BaSrMnO4 in I4mm / r2SCAN+U and HSE06 / static dielectric constant ε_0 33